With r²SCAN, we obtain for an additional Ar atom in a-Ta2N (in one cell, at the highest saddle of the easiest endless path, with nearby atoms Ta 2.42, Ta 2.44, Ta 2.51, N 2.58, N 2.59, N 2.61, Ta 2.72, Ta 3.01, Ta 3.01 Å away) (remark: a learned potential made the glass) a Bader charge of Ar of -0.29 e, a rough partial volume of Ar of 25.4 Å³ and a largest displacement of a host atom (one of Ta) of 0.65 Å.
Calculations on a loss peak (mostly the Si-H stretch of SiH2 bonded to N and O; the higher in wavenumber of 2 such) in the infrared difference spectrum (after less before, reacting groups only, field normal to the surface, 20 cm-1 line width) of the step O-H* + O-SiH2(NHtBu)* → (O)2SiH2* + tBuNH2 (earlier: SiH2(NHtBu)2 binds at O-H and loses NHtBu as tBuNH2) on amorphous InGaZnO4 with 6.9 OH/nm² (1.2 nm² cell) with r²SCAN+rVV10 (remark: not checked against measurements; one small patch, and a learned potential made the glass; the product may have lower forms) yield an infrared intensity lost (per cell, as that of one line of the same height) of 31 km/mol.
With r²SCAN+rVV10, we obtain for MoF6 adsorbed on bare bixbyite-structured Y2O3(111) (coverage 0.52 per nm², intact) (remark: at best metastable, as a reacted form is lower in r2SCAN+rVV10) a net Bader charge on the adsorbate of -0.66 e and a vacuum level shift on adsorption of 0.75 eV.
Calculations on one impact of a neutral 25 eV Br atom on restructured amorphous Si3N4 with fluorine and NH (incident along the normal, aimed at a point 0.1 Å from the highest Si atom, on a line that passes 0.69 Å from F 0.6 Å above the top and 0.10 Å from Si 0.8 Å below the top, slab at 0 K) with r²SCAN molecular dynamics (remark: one trajectory, not a mean; a learned potential made the glass) yield a kinetic energy of the atoms that stay (at the run's end, after 238 fs) of 7.93 eV, a gain in potential energy (at the run's end, after 238 fs) of 12.46 eV and an energy carried off by the damping that stands for the surrounding solid (at the run's end, after 238 fs) of 4.91 eV.
Calculations on the ScBr3···GeH3 pre-reaction complex for gas-phase abstraction leading to ScBr2 + GeH3Br (doublet) with PBE0-D3(BJ)//ωB97X-D3(BJ) (remark: not checked against measurements) yield an enthalpy at 298 K relative to the separated reactants of -57.5 kJ/mol.
Calculations on the band of the antisymmetric N-C stretch of CH3 bonded to N (mixed with the rock of CH3 bonded to N; the 3rd highest in wavenumber of 3 such; one mode per cell) at the reacting site after the step Hf-O-H* + SiH(NMe2)3 → Hf-O-SiH(NMe2)2* + HNMe2 (earlier: HfCl4 binds at O-H and loses Cl as HCl, then H2O replaces the grafted group's Cl with OH, releasing HCl (three times)) on hydroxylated α-cristobalite SiO2(101) (single silanols, 4.9 OH/nm²) (1.6 nm² cell) with PBEsol (remark: not checked against measurements; the product may have lower forms; rough, from few k-points) yield an infrared intensity (per cell, summed over both in-plane directions) of 2.0 km/mol.
With PBEsol, we obtain for polar o-Hf0.5Zr0.5O2 co-doped with cation-site Sc (6.25%) and anion-site H (3.12%) (stress-free, one quasi-random Hf15Zr15Sc2O62H2 cell, lowest unconstrained path found for polarization reversal in 32 formula units) (remark: not checked against measurements) a switching barrier of 48.6 meV per formula unit.
Calculations on antipolar orthorhombic (Pbca) ZrO2 with N on 3.12% of the anion sites and H on 3.12% of the anion sites (stress-free, Zr32O60N2H2 cell) with r²SCAN (remark: not checked against measurements) yield a shortest edge of the pseudocubic cell of 5.049 Å, a middle edge of the pseudocubic cell of 5.114 Å and a longest edge of the pseudocubic cell of 5.265 Å.
Calculations on a surface O atom (bonded to H and 2 Zr; donating an H bond to S; 0.1 Å above the adsorbate-free surface's top heavy atom) beside reacted BuSH (split into C4H9S (on Zr) and H (on O)) on bare monoclinic-phase ZrO2 (-111) substrate (coverage 0.75 per nm²) with r²SCAN on r²SCAN+rVV10 geometries (remark: other products may be lower) yield a Bader charge of O (ground state) of -1.33 e and a Bader charge of O (with the core hole, counting its charge) of -0.83 e.
Calculations on a ZrSSe-on-ZrSe2 heterobilayer at a fractional upper-layer shift of 7/12 of the long unit-cell diagonal from the AbC CaB registry, ZrSSe ordered Se-Zr-S bottom to top (sites lettered from the bottom, anions in capitals, strained to a common lattice, AbC AbC is at 1/3) with r²SCAN+rVV10 (remark: not checked against measurements) yield an energy relative to AbC AbC stacking of 30.38 meV per unit cell, an interlayer spacing between the facing atomic planes of 3.269 Å and an electrostatic potential step (vacuum above minus below) of 82.6 mV.
With harmonic transition-state theory on optB88-vdW//rev-vdW-DF2, we obtain for the reaction Ir(cod)(Cp)* → Ir(Cp)* + cod* on Ir(211) precovered with 7.7 NH per nm² (1.82 nm² cell, cod: 1,5-cyclooctadiene) (remark: the same calculation in rev-vdW-DF2 missed its lab check on clean surfaces' barriers; DFT didn't follow the whole path; may be too fast, as any rise to the separated fragments isn't counted) a log10 of the reaction probability per collision from the gas (300 °C, if the layer doesn't block it) of -13.4.
With r²SCAN, we obtain for an O atom (bonded to 3 Ga; 3.67 Å from the defect) at an O vacancy holding one H (charge +1; as H on metal; the missing O was bonded to 1 In, 1 Ga and 2 Zn; nearest metals Zn at 1.9 Å, Zn at 1.9 Å, In at 2.2 Å, Ga at 2.5 Å and Ga at 3.6 Å) in amorphous 1:4:1 indium-gallium-zinc oxide (remark: such values missed their lab check; a learned potential made the glass) a quadrupole coupling C_Q of ¹⁷O of 5.81 MHz and a field-gradient asymmetry η of 0.67.